First-principles data

* Ca7Mn8Si17O48 (P1): r2SCAN+U incompressibility 102 GPa
* Cu3Cd2Zn2Al3Te8Se2 (C2), point defect H(i): r2SCAN, against HSE06's band edges donor ionization energy ΔED from the conduction band edge 0.95 eV, energy of the defect's acceptor level (E_VBM = 0) 0.66 eV, depth of the defect's deepest level from the nearer band edge 0.66 eV, formation energy of interstitial H⁺ with the Fermi level at the valence band maximum 1.19 eV
* LuNi4Si (Cmmm), (110) surface plane: RPBE ΔE_N (RPBE) -0.83 eV
* Ir5Pd2 (R-3m), (0001) surface plane: RPBE ΔE_H (RPBE) -0.22 eV